Computed values

PBEsol ΔSCF on r2SCAN+rVV10 geometries predicts that an N atom (in C7H13HfN2; bonded to 2 H and Hf; donating an H bond to N) of the adsorbed product of the step N-Hf(C5H5)(NMe2)2* + NH3 → N-Hf(C5H5)(NH2)(NMe2)* + HNMe2 (earlier: HfCp(NMe2)3 binds at N-H and loses NMe2 as HNMe2) on β-Si3N4(0001) (6.0 NH2/nm², 6.0 NH/nm²) (θ = 0.67 nm⁻²) (remark: not checked against measurements; the product may have lower forms) has a nitrogen 1s core-electron binding energy shift (ΔCEBE) from N bonded to 3 H in gaseous NH3 of -4.08 eV.
transition-state theory on r2SCAN+rVV10 gives the reaction Hf(NMe2)4 → C8H23HfN4* + H* (by C-H scission; Hf(NMe2)4 = tetrakis(dimethylamido)hafnium) at a full inhibitor layer of 1,2,4-triazole (bound by triazole → C2H2N3* + ½ H2; 5.4 per nm²) on bare Cu(111) (1.48 nm² cell, gas at 10 Pa) (remark: not checked against measurements; the inhibitors move aside, over an unknown barrier; with estimated vibrations) an Arrhenius activation energy for reaction from the adsorbed state (250 °C) of 1.29 eV, a log10(ν / s⁻¹) of the reaction out of the adsorbed state at 250 °C of 13.1, a log10 of the rate constant from the adsorbed state in s⁻¹ at 250 °C of 0.6, a decadic logarithm of the reverse reaction rate constant, k in s⁻¹, at 250 °C of -0.8 and a decadic logarithm of the reaction probability per incident molecule at 250 °C of -4.0.
r2SCAN on r2SCAN+rVV10 geometries predicts that reacted Ta(NMe2)5 (split into C8H24N4Ta (on Co and Si) and C2H6N (on Si)) on adsorbate-free (111) surface of CoSi2 with Si/Co/Si as its top three atomic layers (θ = 0.91 nm⁻²) (remark: other products may be lower) has a work function with the adsorbate present of 3.17 eV.
transition-state theory on rev-vdW-DF2//r2SCAN+rVV10 gives the reaction C10H23OSi* + H* → C10H24OSi at a full inhibitor layer of (dimethylamino)dimethyl(octyl)silane (bound by SiMe2(nOct)(NMe2) + H* → SiC10H23* + C2H7N; 2.7 per nm²) on amorphous Al2O3 with 7.2 OH per nm² (1.11 nm² cell) (remark: r2SCAN+rVV10 missed its lab check on layers' densities and losses; crowded by its periodic images; one patch of a glass that a learned potential made; the loss may only thin the layer; the slab has a lower form) a lg(r_net / s⁻¹) per site, competing pathways excluded, T = 150 °C of 2.3, a lg(r_net / s⁻¹) per site, competing pathways excluded, T = 250 °C of 5.9, a lg(r_net / s⁻¹) per site, competing pathways excluded, T = 350 °C of 8.3 and a lg(r_net / s⁻¹) per site, competing pathways excluded, T = 450 °C of 10.0.
harmonic transition-state theory on RPBE//rev-vdW-DF2 gives the reaction RuCp2* → Ru(Cp)* + (Cp)* on Ru(0001) precovered with 10.1 H per nm² (supercell area of 1.59 nm²) (remark: the search may have missed a lower arrangement of the layer; DFT didn't follow the whole path; may be too fast, as any rise to the separated fragments isn't counted; the reactant is unbound in this method, so this means little) a log10(k_f/s⁻¹) at 200 °C of -4.0, a log10(k_f/s⁻¹) at 300 °C of -1.1 and a log10(k_f/s⁻¹) at 400 °C of 0.9.
PBEsol on HSE06 geometries predicts that the vacancy–hydrogen complex (V_O–H_i) in m-ZrO2 (charge -2, spin 1/2, on the O site with 4 Zr at a mean 2.21 Å, about C1 symmetry, nucleus: Zr with 6 O at 2.08 to 2.27 Å, 3.44 Å from the atom with the most spin) (remark: hardly checked against measurements for such a metal; the orbital term is left out, and may be large; the isotropic part lacks core polarization) has a ⁹¹Zr anisotropic hyperfine coupling constant b (A∥ = a + 2b) of -4.91 MHz.
DD-PBE0 gives interstitial O in amorphous In-Ga oxide (In:Ga = 2:1) (at a site where it rests at charge 0 as a peroxide ion, with O bonded to Ga at 1.98 Å, In at 2.30 Å, In at 2.32 Å, and O bonded to Ga at 2.13 Å, In at 2.13 Å, Fermi level at the conduction band minimum, against ½O2) (remark: a learned potential made the glass; not checked against measurements, and a related check on crystals missed; one site in one model) a ΔE_f (charge 0) of 1.19 eV and a ΔE_f (charge -2) of -1.27 eV.
r²SCAN gives H at an interstitial site in low-density amorphous InGaZnO4, ρ = 5.53 g cm⁻³ (mean over O sites coordinated by 2 Ga and 1 Zn) (remark: a learned potential made the glass; not checked against measurements) an E − ⟨E⟩ over O sites at q = +1 of 0.10 eV.
rev-vdW-DF2 predicts that the decomposition of chemisorbed or physisorbed SiCl2 to surface-bound SiCl and Cl on Ni/Si-terminated NiSi(111) (remark: not checked against measurements) has a surface reaction energy ΔE, each adsorbate in its own cell of -0.84 eV.
RPBE//r2SCAN+rVV10 gives the etch step CH3Cl(g) → CH3 (on 3 Re) + Cl (on 3 Re) (CH3Cl breaking its C-Cl bond) on clean Re(0001) slab (1.05 nm² supercell) (remark: not checked against measurements; its electronic state is in doubt) an E_ads before reaction (negative = bound) of 0.06 eV.
r2SCAN+rVV10 gives N2 on an unsupported h-BN monolayer (molecular adsorption, coverage 0.74 nm⁻²) an adsorbate charge state from Bader charge analysis (net charge, electron gain negative) of -0.01 e and a vacuum energy level shift on adsorption of 0.00 eV.
PBE0-D3(BJ)//ωB97X-D3(BJ) predicts that the gas-phase dissociation AsCl3 → AsCl2 + Cl (remark: not checked against measurements) has a bond dissociation energy D_0 of 3.15 eV.
r2SCAN+rVV10//rev-vdW-DF2 predicts that SiH2N(C(CH3)(NCH3))(CH3)* → Me-amd* + SiH2* on the Ir(111) surface (Me-amd: N,N'-dimethylacetamidinate) (remark: not checked against measurements) has a surface reaction energy ΔE, each adsorbate in its own cell of -0.21 eV.
r2SCAN+rVV10 gives the band of the rock of CH3 bonded to Si (the highest in wavenumber of 3 such; 2 modes per cell) at the reacting site before the step O-H* + O-SiMe2(NMe2)* → (O)2SiMe2* + HNMe2 (earlier: SiMe2(NMe2)2 binds at O-H and loses NMe2 as HNMe2) on amorphous SiO2 with 4.1 OH/nm² (1.5 nm² surface cell) (remark: one small patch, and a learned potential made the glass) a portion of the band attributable to the stated motion of 75 %.
scalar-relativistic LDA predicts that an isolated neutral Ti–Pb atom pair (vs. E_cm, classical scattering on the repulsive part of V(r), lowest state found) (remark: not checked against measurements) has a transport cross section at 100 eV of 4.86 Å², a transport cross section at 300 eV of 3.00 Å², a transport cross section at 1000 eV of 1.63 Å² and a transport cross section at 3000 eV of 0.866 Å².
r2SCAN+rVV10 gives B_Te in free-standing monolayer 2H-MoTe2 (remark: such values missed their lab check) an ε(1+/0) − E_v of -0.14 eV, an E_c − ε(1+/0) of 1.32 eV, a (+1/0) transition level referenced to vacuum of -5.22 eV, an ε(0/1-) − E_v of 0.51 eV, an E_c − ε(0/1-) of 0.67 eV and a (0/-1) transition level referenced to vacuum of -4.57 eV.